BaPu(AsO4)2 (C2/m)
functional: r²SCAN shifted to the HSE06 gap
n(0): 1.74
high-frequency dielectric constant ε∞: 3.04
refractive index n (λ = 589 nm): 1.77
birefringence in the long-wavelength limit: 0.070
optical anisotropy Δn (589 nm): 0.075
Abbe no.: 42

Ca3Au4Ga7 (C2/m)
functional: r2SCAN meta-GGA
shortest Au–Ga bond length: 2.59 Å
shortest Ca–Au bond length: 3.08 Å
shortest Ca–Ga bond length: 3.11 Å

Cs₂VTeSe₂ (C2/m)
functional: r²SCAN+rVV10
effective mass of electrons at an angle of 22° to the normal of the ab plane: 2.0 m0
electron effective mass along [101̄]: 4.5 m0
electron effective mass me* along the b direction: 9.4 m0

AuIn2 (P21/m)
functional: r2SCAN meta-GGA
⟨q_Bader⟩(Au): -1.01 e
⟨q_Bader⟩(In): 0.50 e

PrCu₂Ge₂ (I4/mmm)
functional: r2SCAN meta-GGA
intensity reflection coefficient at 450 nm: 50 %
intensity reflection coefficient at 550 nm: 47 %
intensity reflection coefficient at 633 nm: 52 %
intensity reflection coefficient at 650 nm: 53 %

BaCa6 (C2/m)
functional: r2SCAN meta-GGA
formation enthalpy: 0.02 eV/atom

LaIrSnH₂ (P6₃/mmc)
functional: r2SCAN meta-GGA
μ_Ir: 0.05 Bohr magnetons
μ_Sn: 0.03 Bohr magnetons

ZrTa₂Ru₂ (Cmcm)
functional: r2SCAN meta-GGA
shortest Ta–Ru bond length: 2.68 Å
shortest Zr–Ru bond length: 2.78 Å
nearest-neighbour Ta–Ta distance: 2.79 Å